Simulation summary

DFT-r2SCAN gives dissolved Cd in TiAl3 (I4/mmm) (rich limits set by the pure elements or spontaneous vacancies, ignoring other compounds) (remark: this method missed its lab check; this route is in doubt) an activation energy for Al-vacancy-mediated diffusion at equilibrium under Ti-rich conditions, referenced to the most stable site of 2.80 eV and an equilibrium activation energy Q for diffusion via Al vacancies in the Al-rich limit, measured from its lowest-energy site of 3.38 eV.

DD-PBE0 on HSE06 geometries predicts that Ta on Hf's site next to interstitial H in HfZrO4 (Pc) (polar orthorhombic phase, Hf and Zr in alternate (001) planes, charge +1, spin 1/2, about C1 symmetry, nucleus: Hf with 7 O at 2.08 to 2.21 Å and 1 H at 2.44 Å, 3.85 Å from the atom with the most spin) (remark: this charge is never the stable one) has a ∫(ρ↑ − ρ↓) dV over the atom's Voronoi cell of 0.005 electrons.

r2SCAN+rVV10 gives the reaction Zn-O + H2 → Zn-H + H-O of one molecule with one Zn-O bond in amorphous ZnSnO3 network (attack at the Zn of one ZnO4 unit, on a typical 1.99 Å bond whose leaving O is shared by 4 Zn at 90°, 109° and 113° to it) (remark: a learned potential made the glass; other bonds change too; reducing the cations instead may be far more favourable) a ΔZPE of reaction (vs. free molecule + bare glass) of 0.25 eV.

r2SCAN on HSE06 geometries gives Os replacing Zr in monoclinic ZrO2 (P21/c, monoclinic) (charge +3, spin 1/2, about C1 symmetry, nucleus: Zr with 7 O at 2.04 to 2.30 Å, 3.48 Å from the atom with the most spin) (remark: not checked against measurements) an e²qQ/h (⁹¹Zr) of -35.7 MHz.

LAK on r2SCAN geometries gives a Zn atom (bonded to 4 O; 3.24 Å from the defect) at an O vacancy (charge 0; the missing O was bonded to 1 In and 2 Zn; nearest metals In at 1.3 Å, Zn at 1.7 Å, Zn at 2.7 Å, Zn at 2.8 Å and Zn at 3.2 Å) in amorphous In-Ga-Zn oxide (In:Ga:Zn = 5:1:6) (remark: such values missed their lab check; a learned potential made the glass; includes a lasting rearrangement of the glass; the sign means little, as η is near 1) a ⁶⁷Zn quadrupole coupling constant (C_Q) of 38.4 MHz.

r2SCAN+rVV10 gives the removal of one surface atom as CF(g) on initially bare diamond(100), with symmetric dimers (2×1), after adsorbing 7.9 HF per nm² (lateral cell area of 1.01 nm²) (remark: not checked against measurements; an upper bound; r2SCAN+rVV10's magnetism here may be an artefact) a removal energy of the most easily removed site found, with surface species providing any ligands of 9.17 eV.

DFT-r2SCAN predicts that C on O's site next to P on Si's site in α-quartz SiO2 (P3221) (net spin 1 μB at charge 0 and 0 μB at charge -1) (remark: such barriers missed their lab check, and real ones can be far lower) has a height of the crossing point above the initial-state minimum in the configuration coordinate diagram, electron capture at q = 0 of 0.31 eV, a Marcus-theory energy barrier to electron capture, initial charge 0 of 0.29 eV and a nonradiative hole capture barrier in the Marcus approximation, charge state -1 before capture of 1.83 eV.

rev-vdW-DF2 gives gaseous Sr(C2H12B2N)2(dme) (C2H12B2N has SMILES [BH3-][N+]([BH3-])(C)C) (from the P-1 crystal, 4 f.u. per primitive cell, hypothetical, assumed isostructural with the Ca analogue) a permanent dipole moment of 6.19 D, a mean Sr–O bond distance of 2.600 Å and a mean Sr–B bond distance of 2.895 Å.

r2SCAN+rVV10 predicts that the band of the symmetric Hf-O stretch of O bonded to two Al and Hf (mixed with the Al-O stretch of O bonded to two Al and Hf; skeletal bend at Al bonded to six O; one mode per cell) at the reacting site after the step O-H* + O-Hf(OH)3* → (O)2Hf(OH)2* + H2O (earlier: HfCl4 binds at O-H and loses Cl as HCl, then H2O replaces the grafted group's Cl with OH, releasing HCl (three times)) on surface-hydroxylated α-Al2O3(0001) with bridge-bonded OH at an areal density of 15.3 nm⁻² (lateral cell size 1.4 nm²) (remark: not checked against measurements; the product may have lower forms) has an IR intensity per cell with the field normal to the surface of 58 km/mol.

r2SCAN+rVV10//rev-vdW-DF2 predicts that CoCl2* → CoCl* + Cl* on Co/Si-terminated CoSi(100) with 3.4 preadsorbed N(CH3)2 per nm² (simulation cell of 1.17 nm² in the surface plane) (remark: the same calculation in rev-vdW-DF2 missed its lab check on clean surfaces' barriers; the energy of spin polarization is rev-vdW-DF2's; the slab's lower magnetic state isn't used) has an activation energy from the adsorbed reactant of 0.59 eV, a reverse activation energy relative to the separately adsorbed products of 1.16 eV, a transition-state energy referenced to the vapor-phase reactant of -2.32 eV and a ΔΔE_TS (covered − clean, each vs. gas phase) of 0.36 eV.

optB88-vdW//rev-vdW-DF2 predicts that the reaction SiH3N(CH3)2* → SiH2N(CH3)2* + H* on Si-terminated MnP-type RhSi(011) (axes b < a < c) precovered with 3.8 PF3 per nm² (simulation cell of 1.58 nm² in the surface plane) (remark: the same calculation in rev-vdW-DF2 missed its lab check on clean surfaces' barriers; the layer rearranges into a higher form than its reference, and a lower one may exist) has a transition-state energy referenced to the vapor-phase reactant of -0.85 eV and a ΔΔE_TS (covered − clean, each vs. gas phase) of 0.78 eV.

HSE06 on r2SCAN geometries predicts that Zr interstitial in a-HfO2 (total charge +3, EF halfway between the band edges, sample mean over cells with the metal at each cell's lowest-energy site) (remark: not checked against measurements; a learned potential made the glass; charge or spin leaves the guest in some cells) has a solution energy referenced to the isolated Zr atom of -9.04 eV.

DFT-HSE06 predicts that the complex formed by S at a substitutional site and B at a substitutional site in Ge-I (at the measured lattice, charge 0, spin 1/2, about Cs symmetry, nucleus: Ge with 4 Ge at 2.44 to 2.45 Å, 6.1 Å from the atom with the most spin) (remark: the isotropic part lacks core polarization) has an a_iso(⁷³Ge) of -12.0 MHz and a ⁷³Ge axial hyperfine parameter b (defined by A∥ = a + 2b) of -1.29 MHz.

r2SCAN-D4/SMD//B3LYP-D4 with no outer waters predicts that the aqueous conversion of [Zn(C2H2N3)(C2H3N3)(H2O)4]⁺ (octahedral, singlet, ligand bound by 2 ring N, protonated at ring N) to [Zn(C2H2N3)(C2H3N3)(H2O)3]⁺ (trigonal bipyramidal, singlet, ligand bound by 2 ring N, protonated at ring N) (balanced by liquid water; ligand, in any protonation state: 1,2,4-triazole) (remark: not checked against measurements) has a ΔG⦵ at 25 °C of -1.9 kJ/mol.

r2SCAN molecular dynamics predicts that the Se recoil in WSe2 (2H polytype, bonded to 3 W, 150-atom supercell at 0 K, r2SCAN+rVV10 lattice, recoil along [0.7 0.3 -1 0.48], 31° off a bond direction, passing 0.9 Å from the Se atom 4.6 Å ahead) has a maximum PKA displacement at a recoil energy of 6.91 eV of 0.79 Å, a maximum PKA displacement at a recoil energy of 11.9 eV of 1.00 Å, a maximum PKA displacement at a recoil energy of 20.6 eV of 1.38 Å, a maximum PKA displacement at a recoil energy of 24.8 eV of 2.32 Å, a maximum PKA displacement at a recoil energy of 29.7 eV of 2.33 Å and a maximum PKA displacement at a recoil energy of 35.7 eV of 2.62 Å.

rev-vdW-DF2 gives the reaction Rh(acac)3* → Rh(acac)2* + acac* on Rh(211) precovered with 11.2 B per nm² (1.78 nm² cell, acac: acetylacetonate) (remark: DFT didn't follow the whole path) a Rh–O distance in the transition state, breaking bond of 2.23 Å, a magnitude of the imaginary frequency at the transition state in the rigid-slab approximation of 114 cm⁻¹, a net Bader charge of the adsorbate at the transition state of -0.81 e and a ZPE difference between transition state and initial state of -0.12 eV.

PBEsol on r2SCAN geometries gives Y diffusion by exchange with a vacancy in Ni2Al3 (P-3m1, trigonal) (Al-substitutional, in a pair with V_Al, rich limits at Δμi = 0 or zero vacancy formation energy, whichever is reached first, without other compounds) (remark: the same calculation in r2SCAN missed its lab check; diffusion in real samples may be far faster) a diffusion activation energy at the equilibrium vacancy concentration under Ni-rich conditions of 2.50 eV and a diffusion activation energy at the equilibrium vacancy concentration under Al-rich conditions of 3.53 eV.

HSE06 + one-dimensional multiphonon theory predicts that the complex formed by a vacant Ga site and Sn replacing Ga in InGaZnO4 (P2/m, monoclinic) (ordered cations, spin moment of 1 μB in the -1 charge state and 0 μB in the -2 charge state) (remark: one charge is never the lowest (negative U); the carrier changes its orbital on the way; such values missed their lab check badly, and real capture can be far faster) has an electron capture cross section by direct multiphonon emission at 300 K for the defect in charge state -1 of 8.1e-19 cm², an electron capture cross section by direct multiphonon emission at 150 K for the defect in charge state -1 of 1.5e-19 cm², an electron capture cross section by direct multiphonon emission at 450 K for the defect in charge state -1 of 1.8e-18 cm², a direct multiphonon electron capture coefficient at 300 K for the defect in charge state -1 of 1.9e-11 cm³/s and an Eσ for electron capture near 300 K, initial charge state q = -1 of 0.06 eV.

DFT-HSE06 predicts that an interstitial O atom near the interface of a Si2N2O layer on Si(001) (depth of 2.6 Å in amorphous Si2N2O from interface 2, 3 Si neighbor(s) in charge state 0, 3 Si neighbor(s) in charge state -2) (remark: one site in one model) has a net spin magnetic moment in charge state 0 of 0.00 μ_B, a nearest-neighbour distance of the O atom (O–Si), q = 0 of 1.652 Å and an intrinsic atomic orbital charge, O atom, q = 0 of -0.91 e.

rev-vdW-DF2 predicts that the surface reaction SiHBr2_ads → SiBr2_ads + H_ads on tetragonal MoSi2(110) terminated by both Mo and Si atoms (remark: not checked against measurements) has a ΔrE for separately adsorbed species of -0.02 eV.

DFT-HSE06 gives the complex formed by a vacant La site and Ge replacing La in A-type La2O3 (charge -1, spin 1/2, about C1 symmetry, nucleus: O with 1 Ge at 1.76 Å and 3 La at 2.56 to 2.95 Å, 2.66 Å from the atom with the most spin) (remark: this charge is never the stable one) a PAW-sphere p spin population of the atom of 0.072 electrons.

one-shot HSE06 on r2SCAN+rVV10 orbitals and geometries predicts that a free-standing (001) film of 6 cation layers cut from monoclinic (P21/c) Hf0.5Zr0.5O2 (Hf and Zr in alternate planes, 2×1 cell, bare, doped with 2 Lu for Hf and 1 O vacancy per 53 Å² cell, dopants in the second cation layer at the face with the lower vacuum level before doping) (remark: not checked against measurements; the k-mesh can miss a band edge; 4f levels left out) has an ionization energy of the face with the higher pre-doping vacuum level of 8.89 eV, a vacuum level minus VBM at the face whose vacuum level was lower before doping of 9.02 eV, an EA at the face with the higher vacuum level prior to doping of 3.75 eV, an EA of the face with the lower vacuum level before doping of 3.88 eV and a calculated energy gap (counting any surface states) of 5.14 eV.

r2SCAN molecular dynamics gives one impact of a neutral 50 eV Ne atom on monoclinic HfO2(-111) after fluorination to a coverage of 18.3 F/nm² (incident along the surface normal, aim point 0.1 Å from the topmost Hf, trajectory 0.54 Å from F (1.8 Å above the top) and 0.10 Å from a top Hf, T = 0 K, depth measured down from the topmost host atom (negative above)) (remark: one trajectory, not a mean) an instantaneous penetration depth of the projectile at 0.6 fs of -4.50 Å, an instantaneous penetration depth of the projectile at 3.6 fs of -3.85 Å, an instantaneous penetration depth of the projectile at 6.6 fs of -3.20 Å, an instantaneous penetration depth of the projectile at 10 fs of -2.58 Å, an instantaneous penetration depth of the projectile at 15.1 fs of -2.10 Å and an instantaneous penetration depth of the projectile at 20.7 fs of -1.73 Å.

r2SCAN-D4/SMD//B3LYP-D4 gives the Si-Si bond oxidation of SiH3-SiH3 (silicon cluster model) by H2O2 in aqueous solution (explicit solvation by 4 extra H2O, etchant conc. 1 M, nonconcerted oxidation, alternate mechanism to the lowest found) (remark: this method missed its lab check) a Gibbs energy of activation at 25 °C taken as the largest increase from the reactants or any preceding minimum of 95.4 kJ/mol.

DFT-HSE06 gives a-In-Zn-O (In:Zn = 1:1) containing an O_i defect (at a site where it rests at charge 0 as a peroxide ion, with O bonded to In at 2.19 Å, In at 2.23 Å, In at 2.30 Å, and O bonded to Zn at 1.99 Å, In at 2.27 Å) (remark: a learned potential made the glass; not checked against measurements, and a related check on crystals missed; a single hole may be bound too weakly; one site in one model; includes a lasting rearrangement of the glass) a correlation energy U of -0.93 eV.

TASK gives Si substituting for Al near the a-Al2O3/a-InGaZn4O7 interface (at a depth of 0.8 Å in amorphous Al2O3 from interface 1, 4-fold coordinated by O) (remark: one site in one model; shallow levels aren't counted) a thermodynamically stable charge state for all Fermi levels in the gap of amorphous InGaZn4O7 of 1 e.

LAK on r2SCAN geometries gives a Zn atom (bonded to 4 O; 3.06 Å from the defect) at interstitial H (charge -1; as a hydroxyl; nearest metals Zn at 2.7 Å, In at 2.7 Å, Zn at 2.8 Å, Zn at 3.1 Å and Zn at 3.1 Å) in amorphous InZnO_x (In/Zn = 1/2) (remark: such values missed their lab check; a learned potential made the glass; it may ionize in a larger cell; metals trap two of the electrons, and in HSE06 such forms are almost never as stable as charge +1; includes a lasting rearrangement of the glass) a ⁶⁷Zn quadrupole coupling constant (C_Q) of 21.1 MHz.

DFT-HSE06 predicts that Hf on Si's site near the interface of monoclinic HfO2(001) on amorphous SiO2 (2.6 Å into the amorphous SiO2 from interface 2, at a site bonded to 4 O, Fermi level at the VBM of monoclinic HfO2, against hcp Hf and Si) (remark: one site in one model; includes a wider rearrangement of the stack; its depth differs with its charge; a hybrid's energy for a metal is a doubtful reference; not checked against measurements) has a formation energy of the +2 charge state of -3.51 eV.

rev-vdW-DF2 gives SiH3SiHSiH3 on silicon-terminated CoSi2(111) with a pre-existing N,N′-diisopropylacetamidinate (iPr-amd) coverage of 1.3 per nm² (1.49 nm² cell, iPr-amd: N,N'-diisopropylacetamidinate) (remark: an adsorbed state may be short-lived) a total net Bader charge summed over the adsorbate atoms of -0.15 e, a change in surface work function after adsorption of 0.23 eV and a highest-frequency harmonic mode of the adsorbate of 2127 cm⁻¹.

PBEsol + harmonic transition-state theory on rescaled r2SCAN geometries and vibrations gives interstitial O (O_i) diffusion in PtAl2 (Fm-3m, cubic) (H2O/H2 atmosphere at 1 bar per gas, treated as a dilute solid solution with no compound precipitation) (remark: not checked against measurements; the lowest interstitial has a host atom off its site, which may take a high barrier to reach; in the undisturbed crystal it would dissolve less, bind to vacancies more strongly and perhaps move faster; reaching this path from the most stable site may cost more) a log10 permeability in atoms/(m·s) at 100 °C of 6.2.

PBEsol ΔSCF on r2SCAN geometries predicts that the complex formed by Se replacing As and an As-on-Ga antisite in cubic GaAs (charge +1, atom: As with 3 As at 2.49 Å and 1 Se at 3.02 Å, part of the defect) (remark: such values missed their lab check; one k-point can split like atoms by about 0.3 eV) has a ΔBE(As 3d) vs. defect-free bulk of 0.98 eV.

ωB97M-V//r2SCAN+rVV10 gives the reaction H2 → H* + H* (dissociative adsorption) on bare rutile TiO2(110) (1.15 nm² slab cell) (remark: not checked against measurements; a product with both H on O may be much lower; sensitive to the slab's thickness) an E(product) − E(separated reactants) of 0.02 eV.